First-principles data

Ag2 Ba5 Bi1 (space group I4/mcm), (1 0 2) surface by r2SCAN => surface energy 0.40 J/m²
SrLa3Te4 (space group R-3m), (01-18) surface by r²SCAN+rVV10 => surface energy 0.54 J/m²
Ca1 Cd1 Se4 Zn2 (space group I4̄), (1 0 2) surface by r²SCAN+rVV10 => surface energy 0.51 J/m²
SnC (space group Fm-3m) by r²SCAN+rVV10, from the Fermi surface => mean plasma frequency 6.53 eV